First-principles data

When P substituting for S in beta-GaS in P63/mmc (1 in 16) is calculated with PBEsol+D3, the substitutional energy is 1.95 eV.
When a Ga atom occupying a Si lattice site (Ga(Si)) in Mg2O6SiTi in R3, rhombohedral (1 in 4) is calculated with MACE-MPA-0+D3(BJ) (machine-learned potential), the substitutional energy is 3.38 eV.
We ran PET-OMAD-S (machine-learned potential) on an I atom occupying a Se lattice site (I(Se)) (site 2 of 3) in ordered ZnSe0.5Te0.5 in P3m1, trigonal (1 in 9) and found that its substitutional energy is 0.76 eV.
When an Al atom occupying a Ge lattice site (Al(Ge)) (4-fold site) in γ-germanium(IV) nitride (1 in 12) is calculated with DFT-LDA (remark: doubtful: it includes the strain energy of another functional's geometry), the substitutional energy is -0.83 eV.
We ran DFT (PBE) on a Pb atom occupying a Ga lattice site (Pb(Ga)) in AlAsBiGa in R3m, rhombohedral (1 in 7) (remark: doubtful: it includes the strain energy of another functional's geometry) and found that its substitutional energy is 1.23 eV.
When an As atom occupying a Te lattice site (As(Te)) (6-fold site) in InSSbTe2 in R3m, rhombohedral (1 in 14) is calculated with r²SCAN+D4 (remark: doubtful: the cells may differ in a second way, such as a distortion that only some of them made, so their differences needn't come from the stated change), the substitutional energy is 0.48 eV.
We ran rev-vdW-DF2 on an As atom occupying a Si lattice site (As(Si)) (next to 3 C) in CSi3 in R3m, rhombohedral (1 in 21) (remark: doubtful: it includes the strain energy of another functional's geometry) and found that its substitutional energy is 1.07 eV.
We ran r²SCAN+D3(BJ) on a Si atom occupying a P lattice site (Si(P)) in AlGaNP in R3m, rhombohedral (1 in 7) and found that its substitutional energy is 2.74 eV.
When Pt substituting for Na in NaHF2 in R-3m (1 in 8) is calculated with DFT (PBEsol), the substitutional energy is 7.37 eV.
We ran AM05 on Co substituting for Li in LiH in Fm-3m (1 in 27) (remark: doubtful: it includes the strain energy of another functional's geometry) and found that its substitutional energy is 1.26 eV.
We ran DFT (PBEsol) on a Zn atom occupying an Al lattice site (Zn(Al)) in AlCuGeSe4 in I-4, tetragonal (1 in 5) and found that its substitutional energy is 1.18 eV.
We ran PET-OMat-S (machine-learned potential) on a Ta atom occupying a Sn lattice site (Ta(Sn)) in zinc tin trioxide in R3c, rhombohedral (1 in 8) and found that its substitutional energy is -3.91 eV.
When Zn substituting for Al (next to 1 As and 3 Sb) in Al3BiAsSb in P3m1 (1 in 12) is calculated with DFT-LDA, the substitutional energy is 0.63 eV.
We ran r2SCAN meta-GGA on a Na atom occupying a Sr lattice site (Na(Sr)) in Li2Sr in Fd-3m, cubic (1 in 16) (remark: doubtful: it includes the strain energy of another functional's geometry) and found that its substitutional energy is 0.07 eV.
When a Pb atom occupying an In lattice site (Pb(In)) in ordered In0.5GaAl0.5O3 in R3, rhombohedral (1 in 4) is calculated with DFT (PBEsol), the substitutional energy is 2.64 eV.
When a Na atom occupying a Li lattice site (Na(Li)) in lithium metaaluminate in P41212, tetragonal (1 in 8) is calculated with DFT (PBE) (remark: doubtful: it includes the strain energy of another functional's geometry), the substitutional energy is 1.02 eV.
When a Sn atom occupying a Nb lattice site (Sn(Nb)) in Al2NbRu4Ti in R-3m, rhombohedral (1 in 4) is calculated with PET-OMAD-S (machine-learned potential), the substitutional energy is 0.88 eV.
We ran SCAN on Ge substituting for Si (site 1 of 2) in HfZrSi2O8 in I-4m2 (1 in 6) (remark: doubtful: it includes the strain energy of another functional's geometry) and found that its substitutional energy is 4.13 eV.
We ran SevenNet-0 (machine-learned potential) on a Zr atom occupying an In lattice site (Zr(In)) in CuInSSe in P3m1, trigonal (1 in 9) and found that its substitutional energy is -1.42 eV.
When S substituting for N (site 4 of 5) in Sc2In2GaN5 in Cm (1 in 15) is calculated with DFT (PBEsol), the substitutional energy is 1.39 eV.
When a Cl atom occupying a C lattice site (Cl(C)) (next to 3 Hf and 3 W) in C3Hf2W2 in R-3m, rhombohedral (1 in 12) is calculated with PW91 (remark: doubtful: it includes the strain energy of another functional's geometry), the substitutional energy is 3.14 eV.
When Ge substituting for As in SrPtAs in P63/mmc (1 in 8) is calculated with PET-MAD-S 1.6 (machine-learned potential), the substitutional energy is 0.54 eV.
When a Nb atom occupying a Ti lattice site (Nb(Ti)) in C2SiTi in P63mc, hexagonal (1 in 8) is calculated with DFT (PBE) (remark: doubtful: it includes the strain energy of another functional's geometry), the substitutional energy is 0.81 eV.
We ran r2SCAN meta-GGA on a S atom occupying a Ge lattice site (S(Ge)) (next to 3 Ge and 1 Si) in ordered Si0.5Ge0.5 in P21/m, monoclinic (under -1.2% of biaxial strain in the (001) plane ({110} on the underlying cubic axes), 1 in 16) (remark: doubtful: it includes the strain energy of another functional's geometry) and found that its substitutional energy is 1.47 eV.